Simulation summary

According to PBE, β-TaNO [P21/c] (+3% uniaxial strain along [100], other dimensions held) (remark: doubtful) has a harmonic average of the effective mass of holes over crystal directions of 1.188 m₀. At the GLLB-SC level, 6H-zinc sulfide (-4.5% biaxial strain in the (0001) plane, other dimensions held) shows a harmonic average of the effective mass of holes over crystal directions of 0.482 m₀. Experiment gives unstrained ZnS (phase not stated) a hole mass of 0.58 m_e (300 K, zincblende and wurtzite not distinguished). At the LAK level, GeSi5N8 [Pm] shows a harmonic average of the effective mass of holes over crystal directions of 1.103 m₀. At the r²SCAN+D3(BJ)-ATM level, aluminum monosulfide (AlS) [P63mc] shows a harmonic average of the effective mass of holes over crystal directions of 0.720 m₀. At the PBEsol level, InGaAl2O6 [R3] (+2.4% uniaxial strain along [0001]) (remark: doubtful) shows a harmonic average of the effective mass of holes over crystal directions of 1.610 m₀. According to PBEsol, Sc4InGaN6 [Cm] (remark: doubtful) has a harmonic average of the effective mass of holes over crystal directions of 0.656 m₀. At the r2SCAN level, Y2In3AlN6 [Amm2] (remark: doubtful) shows a harmonic average of the effective mass of holes over crystal directions of 0.660 m₀. According to r2SCAN, potassium tungstate (K2WO4) [C2/m] has a harmonic average of the effective mass of holes over crystal directions of 3.052 m₀. According to PBE, murdochite-type Mg6MnO8 (remark: doubtful) has a harmonic average of the effective mass of holes over crystal directions of 6.125 m₀ and a maximum local spin moment of 2.507 μ_B. According to WC, a sheet of palladium ditelluride (PdTe2) (+2% biaxial strain in its plane) has a harmonic average of the effective mass of holes over crystal directions of 0.940 m₀. According to PBEsol, GaAl2As3 [Cm] (Cm order with 39% unlike pairs) has a harmonic average of the effective mass of holes over crystal directions of 0.182 m₀, a G_Hill of 40.02 GPa, an isotropic Young's modulus in the Voigt–Reuss–Hill (VRH) scheme of 101.3 GPa, a Poisson's ratio (Hill) of 0.265, a Vickers hardness (empirical model) of 6.043 GPa and an isotropic aggregate VP of 5.464 km/s. At the PBE level, ilmenite-type zinc metagermanate [R-3] shows a harmonic average of the effective mass of holes over crystal directions of 2.598 m₀. At the r²SCAN+rVV10 level, silver tantalate (AgTaO3) [R-3c] (+4.5% uniaxial strain along [1-100]) (remark: doubtful) shows a harmonic average of the effective mass of holes over crystal directions of 1.542 m₀. According to PBE, cubic silver niobate has a harmonic average of the effective mass of holes over crystal directions of 1.635 m₀. According to r2SCAN, Sc2AlBN4 [Cm] (remark: doubtful) has a harmonic average of the effective mass of holes over crystal directions of 0.904 m₀. At the PBEsol+U level, Cd4Pb2S3Se3 [P3m1] (remark: doubtful) shows a harmonic average of the effective mass of holes over crystal directions of 0.831 m₀. According to PBEsol, Ge2SnTiO6 [P4/mmm] has a harmonic average of the effective mass of holes over crystal directions of 1.328 m₀. At the GLLB-SC level, BST50 (BaSrTi2O6) [P4/mmm] (remark: doubtful) shows a harmonic average of the effective mass of holes over crystal directions of 1.166 m₀. According to r2SCAN, zinc metasilicate (ZnSiO3) [Imm2] has a harmonic average of the effective mass of holes over crystal directions of 1.050 m₀. According to PBE, Zn2SSe [P3m1] (-1.5% biaxial strain in the (0001) plane) has a harmonic average of the effective mass of holes over crystal directions of 0.321 m₀, an E_strained − E_unstrained of 4.408 meV/atom and an avg. in-plane stress (+ = tension) of -2.037 GPa. At the rev-vdW-DF2 level, MgSn2GeO4 [Cm] shows a harmonic average of the effective mass of holes over crystal directions of 1.467 m₀. At the LDA level, SnSiO4 [C2] (+1% biaxial strain in the (010) plane) (remark: doubtful) shows a harmonic average of the effective mass of holes over crystal directions of 6.512 m₀. At the vdW-DF level, anatase hafnium oxide (remark: doubtful) shows a harmonic average of the effective mass of holes over crystal directions of 1.868 m₀. According to AM05, CsRbCl8 [Pc] (remark: doubtful) has a harmonic average of the effective mass of holes over crystal directions of 4.667 m₀.